{"compound": "interstitial H near the interface of Al2O3 on 4H-SiC(0001)", "system": "0.4 Å into the amorphous Al2O3 from interface 2, the C face, (000-1), of 4H-SiC against Al2O3, bonded to 1 C at charge +1, bonded to 1 C at charge -1", "method": "TASK", "remark": "one site in one model; a metastable level in HSE06; the H stays a proton, with its electrons on the stack's own atoms; the same calculation in HSE06 missed its lab check", "position of the +1/0 charge transition level relative to the valence-band maximum of 4H-SiC [eV]": 1.84}
{"compound": "surface-hydroxylated anatase TiO2(001) (4.7 OH_t/nm²)", "system": "Ti atom (in C9H24N3Ti; bonded to 3 N, and to O of the surface) of the adsorbed product of the step O-H* + Ti(NEtMe)4 → O-Ti(NEtMe)3* + HNEtMe, θ = 0.78 nm⁻²", "method": "r2SCAN ΔSCF on r2SCAN+rVV10 geometries", "remark": "not checked against measurements; the real surface's full reconstruction is left out; the product may have lower forms; less sure for a transition metal in a compound", "core-level Ti 2p3/2 binding-energy shift (relative to Ti bonded to 4 N in gaseous Ti(NEtMe)4) [eV]": 0.43, "initial-state part of the Ti 2p3/2 shift (relative to Ti bonded to 4 N in gaseous Ti(NEtMe)4) [eV]": 1.16, "final-state (screening) part of the Ti 2p3/2 shift (relative to Ti bonded to 4 N in gaseous Ti(NEtMe)4) [eV]": -0.73}
{"compound": "near-interface Si vacancy in Si3N4/Si(001)", "system": "depth 2.5 Å in Si (interface 1), site coordinated by 4 Si", "method": "TASK", "remark": "one site in one model; shallow levels aren't counted; includes a wider rearrangement of the stack; the carrier is trapped on other atoms nearby; its rebonding leaves an atom further out short of a bond", "stable charge state q for E_F = E_V (Si) [e]": 1, "thermodynamically stable charge state for E_F at the Si CBM [e]": -2}
{"compound": "the gas-phase oxidative addition Rh(Me-amd)(CO)2 + CH3CH2I → Rh(Me-amd)(C2H5)I(CO)2", "system": "Me-amd: N,N'-dimethylacetamidinate", "method": "ωB97X-D3(BJ)", "atomic charge of Rh in the first reactant from Hirshfeld population analysis [e]": 0.22, "r(C-I) for the reacting bond of reactant 2 [Å]": 2.13, "Mayer bond order of the reacting C-I bond in the second reactant": 1.03, "Hirshfeld charge q(C) at the reaction centre of the second reactant [e]": -0.08}
{"compound": "clean InN(10-10) surface", "system": "neutral S atom on N's site, A = 1.61 nm² per surface cell", "method": "r2SCAN+rVV10", "remark": "this method missed its lab check; may include the trapping of the dopant's carrier", "ΔE_seg from layer 6 to the surface layer, negative when the atom prefers the surface layer [eV]": -1.56, "ΔE_seg(L6→L2), negative for favourable segregation [eV]": 0.08, "E_seg (layer 6 → layer 3), negative if favorable [eV]": -0.46, "segregation energy from layer 6 to layer 4, negative if favorable [eV]": 0.02}
{"compound": "Nb4N3", "space_group": "I4/mmm, #139", "system": "hydrogen interstitial (H_i), most stable position, H coordination: 6 Nb", "method": "DFT-r2SCAN", "nearest H–Nb separation [Å]": 2.11, "shortest distance from H to any Nb site of the undistorted host lattice [Å]": 2.07}
{"compound": "Al(iPr-amd)(CH3)2/NiAl(100) (Al-terminated)", "system": "iPr-amd: N,N'-diisopropylacetamidinate", "method": "detailed balance with unit sticking on optB88-vdW//rev-vdW-DF2", "remark": "the same calculation in rev-vdW-DF2 missed its lab check on binding energies; some starts fell apart, so it may be short-lived", "log10 of the desorption rate constant in s⁻¹ at 200 °C": -2.7, "log10 of the desorption rate constant in s⁻¹ at 300 °C": 1.6, "log10 of the desorption rate constant in s⁻¹ at 400 °C": 4.6}
{"compound": "amorphous ternary oxide containing indium and zinc in a mole ratio of 5 to 1", "system": "Zn atom (bonded to 4 O at 1.85 to 2.07 Å), quenched structure 4, no defects", "method": "DFT-r2SCAN", "remark": "such values missed their lab check; a learned potential made the glass", "C_Q (e²qQ/h) of ⁶⁷Zn [MHz]": -25.8, "electric-field-gradient (EFG) asymmetry η": 0.87}
{"compound": "single-layer NbOCl2 with the NbOI2-type structure", "system": "uniaxially strained by +4% along the halide-bridged axis, chain direction fixed, relaxation started from a polar structure", "method": "r2SCAN+rVV10", "remark": "not checked against measurements", "lattice parameter along the metal-oxygen chain axis [Å]": 3.866, "cell length along the halogen-bridged axis [Å]": 6.947, "distance between the top and bottom atomic planes [Å]": 3.86, "metal–metal dimerization (long minus short M–M distance across the halogen bridges) [Å]": 0.928, "2D polarization (in-plane) [pC/m]": 134, "cation effective charge over the full polar displacement [e]": 9.8}
{"compound": "zinc-blende SiGe", "system": "silver dopant on a silicon site (Ag_Si), an ordered alloy, charge -1, spin 1, about C3v symmetry, nucleus: Ge with 4 Si at 2.40 to 2.41 Å, 6.05 Å from the atom with the most spin, mean of 6 alike", "method": "DFT-HSE06", "remark": "the ground state is unsure; the isotropic part lacks core polarization", "smallest-magnitude principal value of the ⁷³Ge hyperfine tensor [MHz]": -4.35, "⁷³Ge A-tensor principal component (second largest in magnitude) [MHz]": -4.48, "largest-magnitude principal value of the ⁷³Ge hyperfine tensor [MHz]": -7.36}
{"compound": "In substituting for P near the interface between Al2O3 and In-terminated InP(001)", "system": "7.8 Å into the InP from interface 2, the lower cation-terminated (001) face of InP against Al2O3, at a site bonded to 4 In", "method": "DFT-HSE06", "remark": "one site in one model; this method missed its lab check", "position of the vertical 0 → -1 level above the top of the valence band of InP [eV]": 1.21, "E_rel (q: 0 → -1, after the vertical transition) [eV]": 0.27, "position of the vertical -1 → 0 level above the top of the valence band of InP [eV]": 0.70, "E_rel (q: -1 → 0, after the vertical transition) [eV]": 0.24, "mass-weighted distortion ΔQ (0/-1) [amu^½ Å]": 3.5}
{"compound": "a-Ti72W18N10", "system": "melted and then quenched", "method": "LDA on PBEsol geometries", "remark": "a learned potential made the glass", "density of states at the Fermi energy N(E_F) [states/(eV atom)]": 1.1}